DFT results

| compound | case | functional | remark | base-10 logarithm of the product desorption rate constant in s⁻¹ at 250 °C |
|---|---|---|---|---|
| amorphous HfO2 with 6.7 F per nm² | reaction F* + HfCl4 → Cl* + HfFCl3 at a full inhibitor layer of aniline (bound by aniline → aniline*; 3.3 per nm²), 1.19 nm² cell, gas at 10 Pa | transition-state theory on ωB97M-V//r2SCAN+rVV10 | not checked against measurements; one patch of a glass that a learned potential made; the slab has a lower form; with estimated vibrations | 13.0 |